Calculated properties

Within r2SCAN meta-GGA, the 193Ir Mössbauer spectrum of Ca2NiIr3 [R-3m] is found to have a quadrupole splitting (Ir) of -3.05 mm/s, a field gradient Vzz (Ir) of -18.7 ×10²¹ V/m² and a field gradient's asymmetry (Ir) of 0.60. Within r2SCAN meta-GGA, the 193Ir Mössbauer spectrum of Sr2NiIrAl4 [Amm2] is found to have a quadrupole splitting (Ir) of 3.52 mm/s, a field gradient Vzz (Ir) of 22.5 ×10²¹ V/m² and a field gradient's asymmetry (Ir) of 0.30. Measurements on Co (hcp, P63/mmc) find a magnetic anisotropy constant of 0.45 MJ/m³. dhcp Co [P63/mmc] was studied in r²SCAN + spin-orbit coupling, where its magnetic anisotropy constant equals -0.23 MJ/m³ and its magnetic anisotropy energy equals -0.016 meV per magnetic atom. Nd3Au3Bi4 [#220] was studied in r²SCAN+rVV10, where its field gradient Vzz (Au) equals -1.10 ×10²¹ V/m², its field gradient's asymmetry (Au) equals 0.00, its quadrupole coupling size (Au) equals 14.5 MHz and its highest NQR line (Au) equals 7.26 MHz. Within DD-RSH-CAM, H at an interstitial site in cubic Zn2Ti3O8 (remark: further charges may be stable) is found to have a transition level below conduction band (+1/0) of 1.28 eV. MnIrP [#62] was studied in r2SCAN meta-GGA, where its field gradient's asymmetry (Mn) equals 0.11, its field gradient Vzz (Ir) equals -8.43 ×10²¹ V/m² and its field gradient's asymmetry (Ir) equals 0.14. Within r²SCAN+rVV10, La3GaN [#63] is found to have an energy of formation of -0.93 eV/atom. In2Se3 [Cc] was studied in r²SCAN+rVV10, where its rms displacement at 298 K (In, a) equals 0.128 Å, its rms displacement at 298 K (In, b) equals 0.129 Å, its rms displacement at 298 K (In, c) equals 0.123 Å, its rms displacement at 298 K (Se, a) equals 0.127 Å, its rms displacement at 298 K (Se, b) equals 0.128 Å and its rms displacement at 298 K (Se, c) equals 0.137 Å.